First-principles data

The point defect Se_W^{0} (site 1 of 3) in S1 Se3 W2 (No. 187) (36-atom cell) was studied in LDA, where its calculated E_LUMO − E_HOMO equals 0.000 eV.

Within r²SCAN, the point defect Sb_Bi (site 1 of 3) in BiTe (bismuth monotelluride) (No. 164) (1 in 18) is found to have a calculated E_LUMO − E_HOMO of 0.151 eV.

Within r²SCAN, Br substituting for Se in Li3PSeS3 (Cm) (1 in 8) is found to have a calculated E_LUMO − E_HOMO of 1.053 eV.

Within PBEsol, a neutral In-on-Sb antisite in zinc-blende InSb (F-43m) (32-atom cell) is found to have a calculated E_LUMO − E_HOMO of 0.000 eV.

The point defect In_Sn in Ge6 Si5 Sn1 (No. 156) (1 in 4) was studied in LDA, where its calculated E_LUMO − E_HOMO equals 0.000 eV.

Hg substituting for Al in GaAlSb2 (Cm) (under -1.5% of biaxial strain in the (11-20) plane, 1 in 8) was studied in PW91, where its calculated E_LUMO − E_HOMO equals 0.000 eV.

The point defect As_Se in Mg6 S5 Se1 (No. 156) (1 in 4) was studied in HSE06, where its calculated E_LUMO − E_HOMO equals 0.000 eV.

Within PBEsol, the point defect Si_As (site 3 of 5) in As5 Ga4 In2 Sb1 (No. 156) (6.67% Si) (remark: doubtful: the moment doesn't fit the electron count, so bands are partly filled on this k-mesh) is found to have a calculated E_LUMO − E_HOMO of 0.000 eV.

Within WC, a neutral Te vacancy in PbMgSeTe (R3m) (28-atom cell) is found to have a calculated E_LUMO − E_HOMO of 0.479 eV.

poitevinite (H2CuSO5) was studied in r2SCAN0, where its calculated E_LUMO − E_HOMO equals 5.378 eV and its largest local magnetic moment (spin contribution) equals 0.822 Bohr magnetons.

Within LDA, the point defect As_P^{0} in As1 In4 N2 P1 (No. 121) (32-atom cell) is found to have a calculated E_LUMO − E_HOMO of 0.000 eV.

The point defect Zn_Cu in beta-copper aluminum oxide (25% Zn) was studied in PBEsol, where its calculated E_LUMO − E_HOMO equals 0.000 eV.

The point defect Al_Sn in Ge4 Si3 Sn1 (No. 38) (under -2% of biaxial strain in the (001) plane, 1 in 4) was studied in LDA, where its calculated E_LUMO − E_HOMO equals 0.000 eV.

Within optB88-vdW, Ir substituting for Ru in RuNiSi2 (P21) (12.5% Ir) is found to have a calculated E_LUMO − E_HOMO of 0.000 eV.

Si substituting for Ga (site 1 of 4) in Ga4TeSe3 (P3m1) (6.25% Si) was studied in LDA, where its calculated E_LUMO − E_HOMO equals 0.000 eV.

Within PBE+D3(BJ), HfZrSnSe6 (P3m1) is found to have a calculated E_LUMO − E_HOMO of 0.199 eV.

Within HSE06, the point defect V_Ga^{0} (site 2 of 3) in indium gallium nitride (InGaN2) (No. 8) (36-atom cell) is found to have a calculated E_LUMO − E_HOMO of 0.196 eV, a cell spin magnetic moment of 3 Bohr magnetons and a largest local magnetic moment (spin contribution) of 0.609 Bohr magnetons.

The point defect Mo_Se^{0} in a sheet of Mo1 S1 Se1 (36-atom cell) was studied in HSE06, where its calculated E_LUMO − E_HOMO equals 1.372 eV, its cell spin magnetic moment equals 2 Bohr magnetons and its largest local magnetic moment (spin contribution) equals 2.007 Bohr magnetons.

Substitutional vanadium on the Si site (site 1 of 2) in Mg1 O6 Si2 Zn1 (No. 146) (7.14% V) was studied in HSE03, where its calculated E_LUMO − E_HOMO equals 2.988 eV, its cell spin magnetic moment equals 1 Bohr magnetons and its largest local magnetic moment (spin contribution) equals 0.799 Bohr magnetons.

Within PBE, the point defect Al_Ge (site 2 of 2) in Ge1 Si5 (No. 156) (1 in 6) is found to have a calculated E_LUMO − E_HOMO of 0.000 eV and a calculated largest gap near EF of 0.292 eV.

The point defect Br_S in Ga4 S1 Se2 Te1 (No. 156) (1 in 4) was studied in PBE+D3(BJ), where its calculated E_LUMO − E_HOMO equals 0.000 eV.

Within AM05, the point defect As_Ge in Ge2 Si1 Sn1 (No. 115) (1 in 16) is found to have a calculated E_LUMO − E_HOMO of 0.000 eV.

Within PBE, the point defect V_Sc^{0} in Cu1 O1 Sc1 Te1 (No. 25) (32-atom cell) is found to have a calculated E_LUMO − E_HOMO of 0.000 eV.

A freestanding sheet of C (carbon) was studied in HSE06, where its calculated E_LUMO − E_HOMO equals 0.000 eV.

Within HSEsol, As1 Ca2 H1 (No. 123) is found to have a calculated E_LUMO − E_HOMO of 0.117 eV.

Within LDA, the point defect Te_As (site 1 of 2) in Al3 As1 Sb2 (No. 156) (25% Te) is found to have a calculated E_LUMO − E_HOMO of 0.000 eV.

Within revPBE+D3(BJ), the point defect S_N (site 2 of 2) in beta-tin nitride (No. 176) (1 in 16) is found to have a calculated E_LUMO − E_HOMO of 0.000 eV.

Within HSE06, the point defect V_Ni^{0} (site 2 of 2) in K1 Ni1 P1 S4 (No. 136) (28-atom cell) is found to have a calculated E_LUMO − E_HOMO of 0.502 eV, a cell spin magnetic moment of 0.000 Bohr magnetons and a largest local magnetic moment (spin contribution) of 0.891 Bohr magnetons.

The point defect V_As^{0} (7-fold site) in calcium indium arsenide (Ca3In2As4) (No. 58) (36-atom cell) was studied in optB88-vdW, where its calculated E_LUMO − E_HOMO equals 0.000 eV.

Within PBE+D3, the point defect Ge_P (site 2 of 2) in As1 Ga2 In2 P3 (No. 25) (16.7% Ge) is found to have a calculated E_LUMO − E_HOMO of 0.000 eV.

The point defect S_As in InAs (indium arsenide) (1 in 16) was studied in PBE, where its calculated E_LUMO − E_HOMO equals 0.000 eV.

Within PBE0, Cl substituting for Te (site 1 of 3) in TiMoSeTe3 (P3m1) (16.7% Cl) (remark: doubtful: the moment doesn't fit the electron count, so bands are partly filled on this k-mesh) is found to have a calculated E_LUMO − E_HOMO of 0.000 eV, a cell spin magnetic moment of 1.125 Bohr magnetons and a largest local magnetic moment (spin contribution) of 0.877 Bohr magnetons.